First-principles data

Compound, Space group, Theory, γ_surf [J m-2]
AlAu3Sc4(01-12), "R-3m, rhombohedral", r²SCAN+rVV10, 1.59